Computed values

Crystal & Symmetry & Case & Method & Remark & Result \\
\hline
a-In-Zn-O (cation ratio In:Zn = 1:3) & - & O atom (bonded to 4 Zn at 1.93 to 2.18 Å), pristine, quenched model 2 & LAK on r2SCAN geometries & such values missed their lab check; a learned potential made the glass & quadrupole coupling C_Q of ¹⁷O -1.65 MHz \\
Mg in place of Hf paired with a vacancy of O at the 180° domain wall on (010) in polar orthorhombic (Pca21) Hf0.5Zr0.5O2 & - & with the tetragonal pattern reversed and the polar layers in register, which is locally Pbca, cations ordered in planes that alternate along c, charge 0, defect at (0, 0, 0) and (0.25, -0.25, 0.25) of the non-polar parent's cell, 3-fold O site, one defect per 53 Å² of wall & HSE06 on r2SCAN+rVV10 geometries & not checked against measurements & binding energy to the wall (positive if they attract) 0.032 eV; size of its energy difference between the two domains 0.000 eV \\
monoclinic hafnium oxide & #14 & W on the Hf site, total magnetic moment 2 μB for q = -2 and 1 μB for q = -3, metastable configuration at q = -3 & DD-r2SCAN & one charge is never the lowest (negative U); the same atoms are lower as another defect; from an extrapolated curve; such barriers missed their lab check, and real ones can be far lower & Marcus capture barrier (electron capture at charge -2) 0.14 eV \\
N3≡Si• dangling bond near the Si$_{3}$N$_{4}$/GaN polar-face interfaces & - & 1.0 Å into the amorphous Si3N4 from interface 2, the N face, (000-1), of GaN against Si3N4, total charge 0, reaction: Si• + HF → Si-F + H & HISS & one path at one site in one model; the released atom ends up bonded, not free; not checked against measurements & forward barrier 0.27 eV \\
shorted ferroelectric capacitor of (001)-oriented ZrO$_{2}$ (space group Pca2_1) with VO$_{2}$-terminated SrVO$_{3}$(001) electrodes & - & 8 cation planes thick, cubic perovskite SrVO3 strained to fit the film, abrupt single-domain model, polarization counted from cubic fluorite & r2SCAN+rVV10 & not checked against measurements; the electrode is strained by up to 6.3%; an electrode reconstructed & out-of-plane polarization in the film's middle as a share of the bulk's 126 % \\
the aqueous half-reaction [AuCl(OH)(H2O)2]⁺ + 2 e⁻ ⇌ [AuCl(OH)]⁻ + 2 H2O & - & - & PBE0-D3(BJ)/SMD//B3LYP-D4 with 12 explicit outer waters & the method's mean absolute error on like measurements is 0.19 V & standard reduction potential vs SHE 1.17 V \\
Pca2₁ Hf$_{0.5}$Zr$_{0.5}$O$_{2}$ with 3.12% Ge on the cation sites & - & fully relaxed Zr$_{16}$Hf$_{15}$GeO$_{64}$ supercell, one special quasi-random structure & r2SCAN & not checked against measurements & Hill bulk modulus 202 GPa; Hill shear modulus 105 GPa \\
ruthenium aluminide & #221 & Ni_Ru at the unstable stacking fault (USF) of the [001](110) slip system & PBEsol on r2SCAN geometries & not checked against measurements; the reference site may not be converged; the straight path's top, though a path that relaxes sideways is lower & segregation energy (on the site nearest the fault plane, negative if bound) 0.214 eV; segregation energy (on the lowest site near the fault, negative if bound) 0.001 eV \\
aqueous conversion of [WO3(H2SiO4)]²⁻ (distorted trigonal bipyramidal, singlet, ligand bound by 2 O, protonated at O ×2) to [WO2(H3SiO4)(OH)3]²⁻ (octahedral, singlet, ligand bound by 1 O, protonated at O ×3) & - & balanced by liquid water; ligand, in any protonation state: silicate & ωB97M-V/SMD//B3LYP-D4 with no outer waters & not checked against measurements & standard Gibbs energy change at 25 °C 5.1 kJ/mol \\
reaction Rh(acac)(cod)(g) + 24 H2O(g) → Rh(s) + 13 CO2(g) + 67/2 H2(g) & - & acac: acetylacetonate, cod: 1,5-cyclooctadiene & ωB97M(2) with measured sublimation enthalpies & the same calculation in ωB97M-V missed its lab check & reaction enthalpy at 298 K 10.04 eV \\
the gas-phase dissociative ionization e⁻ + SnCl3(O2CH) → SnCl2(O2CH)⁺ + Cl + 2 e⁻ & - & - & B2GP-PLYP-D3(BJ)//ωB97X-D3(BJ) & not checked against measurements & thermochemical threshold energy at 0 K 11.38 eV \\
the gas-phase dissociative electron attachment e⁻ + AlCl2(OH) → AlCl(OH)⁻ + Cl & - & - & PBE0-D3(BJ)//ωB97X-D3(BJ) & not checked against measurements & thermochemical threshold energy at 0 K 3.03 eV \\
an isolated pair of neutral Ag and Ir atoms & - & lowest electronic state found, relative to the separate atoms & scalar-relativistic ωB97M-V & not checked against measurements; lacks spin-orbit coupling, which matters here & interaction energy (1.8 Å apart) 6.810 eV; interaction energy (2 Å apart) 1.450 eV; interaction energy (2.2 Å apart) -0.836 eV; interaction energy (2.4 Å apart) -1.649 eV \\
W & Im-3m & W migration by the vacancy mechanism, self-diffusion & optB86b-vdW on r2SCAN geometries & not checked against measurements & migration barrier (in all three dimensions) 1.73 eV \\
Ir(111) + 7.9 S/nm² (adsorbed on the bare surface) & - & removal of one surface atom as Ir(g), 0.76 nm² supercell & r2SCAN+rVV10 & not checked against measurements; an upper bound & removal energy (at the easiest site found, with any ligands taken from the surface) 8.57 eV \\
CH3CHCHC adsorbed on Si-terminated ZrSi2(021) (axes c < a < b) & - & - & r2SCAN+rVV10//rev-vdW-DF2 & the same calculation in rev-vdW-DF2 missed its lab check & formation energy (against CH4(g) and H2(g)) 3.85 eV \\
F/Si(100), coverage 6.8 F nm⁻², adsorbed on the clean p(2×2) buckled-dimer reconstruction & - & 1.18 nm² supercell & r2SCAN+rVV10 & from a provisional projection & mean ICOHP of the intact back bonds to Si before the modification (surface Si bonded to 1 F of the added atoms) -5.59 eV; mean ICOHP of the intact back bonds to Si after the modification (surface Si bonded to 1 F of the added atoms) -5.50 eV \\
clean C54 TiSi$_{2}$(001) surface & - & surface Ti atom (bonded to 8 Si, and to Cl of the adsorbate; level with the adsorbate-free surface's top heavy atom; one of 2 alike) beside reacted TiCl4 (split into Cl3Ti (on Si and Ti) and Cl (on Ti)), 0.64 nm⁻² coverage & RPBE ΔSCF on r2SCAN+rVV10 geometries & its lab check passed, but had no case like this; the thin slab distorts; the surface is metastable, as it has a lower form; its calibration, in a metal, may not carry over; other products may be lower & core-level Ti 2p3/2 binding energy (from the Fermi level, calibrated to one measured line) 454.05 eV \\
the aqueous cleavage of the Si-N bond of Si(NH2)2F-NHSiH3 (a cluster model of silicon nitride) by H2SO4 & - & 3 further explicit waters, etchant at 1 mol/L, its parts already together, associative path & LC-ωPBE-D3(BJ)/SMD//B3LYP-D4 & this method missed its lab check; probably overstates the barrier, as another protonated group would leave first; ωB97M-V's Si-N barriers are far below those from measured etch rates & Gibbs energy barrier at 25 °C (largest rise from the reactants or any minimum reached first) 42.5 kJ/mol; log10 of the Eyring rate per bond in s⁻¹ (25 °C, 1 mol/L of preassociated etchant) 5.3 \\
beta-Si3N4 & P63/m & Ti on Si's site next to a vacancy of N, charge 0, spin 1/2, on the N site with 3 Si at a mean 1.73 Å, about Cs symmetry, nucleus: Si with 3 N at 1.75 Å, 2.77 Å from the atom with the most spin & HSE06 & - & net spin on the atom (in its Voronoi cell) 0.090 electrons; net s spin on the atom (in its PAW sphere) 0.014 electrons; net p spin on the atom (in its PAW sphere) 0.025 electrons; net d spin on the atom (in its PAW sphere) 0.005 electrons \\
ligand-exchange equilibrium [Ga(H$_{2}$O)$_{6}$]³⁺ + C$_{3}$H$_{6}$NO$_{2}$⁻ ⇄ [Ga(C$_{3}$H$_{6}$NO$_{2}$)(H$_{2}$O)$_{4}$]²⁺ + 2 H$_{2}$O in aqueous medium & - & ligand, in any protonation state: L-alaninate & ωB97M-V/SMD//B3LYP-D4 with 12 explicit outer waters & this method missed its lab check; the method's mean absolute error on like measurements is 1.8 log units & log10 of the binding constant at 25 °C 10.9; standard Gibbs energy of reaction at 25 °C -62.4 kJ/mol \\
Cu/o-ZrO$_{2}$/Cu stack in short circuit ((001)-oriented Pca2_1 film, (111)-oriented metal) & - & single-domain film of 8 cation layers, sharp interfaces, fcc Cu electrodes strained to the film lattice, P relative to cubic fluorite & LDA on r2SCAN+rVV10 geometries & the same calculation in r2SCAN+rVV10 missed its lab check; includes any change in the interface's bonding & change in the electron barrier on polarization switching (pointing away from the electrode minus toward it) -0.27 eV \\
the reaction CHCHCHC* → CCHCHC* + H* on Al-terminated γ-TiAl(110) & - & - & optB88-vdW//rev-vdW-DF2 & the same calculation in rev-vdW-DF2 missed its lab check & activation barrier from the adsorbed reactant 0.65 eV \\
LuNiGa$_{4}$ & #63 & crystal structure from r2SCAN, cell edges a, c, b in order of increasing length & HSE06 + Boltzmann transport with a constant mean free path & the same calculation in r2SCAN missed its lab check; so anisotropic that a polycrystal's value can lie far from the mean & apparent carrier density from the size of the mean Hall coefficient at 295 K 2.41 ×10²² cm⁻³; Hall mobility at 295 K per nm of mean free path 1.61 cm²/(V s) \\
wurtzite polymorph of ZnO & - & (0001) thin film under 0% biaxial strain & PBEsol & the same calculation in HSE06 missed its lab check & calculated band gap 0.72 eV \\
a-SiO$_{2}$ (4.1 OH/nm²) & - & pyrrole adsorbed, surface cell area 1.45 nm² & r2SCAN+rVV10 & not checked against measurements; one patch of a glass that a learned potential made; the reference surface relaxed to a lower form; the slab has a lower form & molecular adsorption energy (negative if bound) -0.90 eV \\
In-Ga-Zn oxide (amorphous, 1:4:1 metal atomic ratio) & - & Ga atom (neighbours O at 1.82, 1.83 and 1.93 Å; nearest metal Ga at 2.89 Å; 1.74 Å from the defect) with the most spin in its sphere at an O vacancy (charge +1; the missing O was bonded to 3 Ga; nearest metals Ga at 1.7 Å, Ga at 1.9 Å, Ga at 2.6 Å, Zn at 3.4 Å and Ga at 3.4 Å) & HSE06 on r2SCAN geometries & a learned potential made the glass; this form is never the stable one in HSE06 & net s spin on the atom (in its PAW sphere) 0.074 electrons; net p spin on the atom (in its PAW sphere) 0.099 electrons; net d spin on the atom (in its PAW sphere) 0.012 electrons \\
gaseous Pd(MeCp)2 & - & - & ωB97M(2)//PBE0-D3(BJ) & a ground state's spin is unsure & energy of the singlet relative to the triplet -13.6 kJ/mol \\
Cp overlayer on the (111) face of copper & - & supercell area of 1.41 nm² & r2SCAN+rVV10//rev-vdW-DF2 & not checked against measurements & mean formation energy per adsorbate (0.7 per nm², against CH4(g) and H2(g)) 5.56 eV; mean formation energy per adsorbate (1.4 per nm², against CH4(g) and H2(g)) 5.61 eV; mean formation energy per adsorbate (2.1 per nm², against CH4(g) and H2(g)) 5.68 eV; mean formation energy per adsorbate (2.8 per nm², against CH4(g) and H2(g)) 5.74 eV; mean formation energy per adsorbate (3.5 per nm², against CH4(g) and H2(g)) 6.10 eV; mean formation energy per adsorbate (4.3 per nm², against CH4(g) and H2(g)) 6.43 eV \\
molybdenum disilicide & #139 & C11b, tension ∥ [101], all other σ$_{ij}$ = 0 & r2SCAN & - & Young's modulus (at small strain) 502 GPa \\
the aqueous equilibrium C3H7NO2S ⇌ C3H6NO2S⁻ + H⁺ & - & ligand, in any protonation state: L-cysteinate & LC-ωPBE-D3(BJ)/SMD//B3LYP-D4 with no outer waters and a literature proton hydration energy & the same calculation in ωB97M-V/SMD missed its lab check; the method's mean absolute error on like measurements is 3.8 log units & pKa at 25 °C 12.0 \\
gas-phase ion-pair formation e⁻ + Sb(OEt)3 → Sb(OEt)2⁻ + OEt⁺ (rearranged) + e⁻ & - & - & r2SCAN-D4//ωB97X-D3(BJ) & not checked against measurements & thermochemical threshold energy at 0 K 8.33 eV \\